Simulation summary

Ti on Ga's site in β-Ga2O3 (C2/m) (charge +1, on the Ga site with 6 O at 1.94 to 2.08 Å, atom: Ga with 4 O at 1.82 to 1.87 Å, 3.3 Å from the defect) was studied in DFT-r2SCAN, where its ground-state Bader charge of Ga equals 1.92 e and its shift in the QTAIM atomic charge of Ga from its value in the defect-free crystal equals 0.01 e.
Within DFT-r2SCAN, the (P_N + Ga_i) complex in wurtzite GaN (P63mc, hexagonal) (q = +1) is found to have a Bader atomic charge at a single Ga site (distance to defect centre: 1.2 Å) of 0.70 e, a Bader atomic charge at a single Ga site (distance to defect centre: 2.1 Å) of 1.44 e, a 2-atom average of the Ga net atomic charge (Bader) at 2.3 Å from the defect center of 1.46 e, a 2-atom average of the N net atomic charge (Bader) at 2.5 Å from the defect center of -1.63 e, a Bader atomic charge at a single N site (distance to defect centre: 2.9 Å) of -1.60 e and a Bader atomic charge at a single N site (distance to defect centre: 3.0 Å) of -1.60 e.
Within r2SCAN on r2SCAN+rVV10 geometries, a surface Ga atom (bonded to 4 O, and to O of the adsorbate; 2.7 Å below the adsorbate-free surface's top heavy atom) beside the adsorbed product of the step O-MoO2Cl* + H2O → O-MoO2(OH)* + HCl (earlier: MoO2Cl2 binds at O-H and loses Cl as HCl) on amorphous InGaZnO4 surface at a coverage of 6.9 OH per nm² (adsorbed at an areal density of 0.86/nm²) (remark: one small patch, and a learned potential made the glass; the surface is metastable, as it has a lower form; the product may have lower forms) is found to have a Bader charge on Ga in the ground state of 1.95 e and a Bader charge of Ga with the core hole (hole charge included) of 2.34 e.
A Ga_i center in ZB GaAs (charge +1, atom: Ga with 4 As at 2.41 to 2.55 Å and 1 Ga at 2.64 Å, bonded to the defect's own Ga) was studied in DFT-r2SCAN, where its ground-state Bader charge of Ga equals 0.62 e and its shift in the QTAIM atomic charge of Ga from its value in the defect-free crystal equals -0.05 e.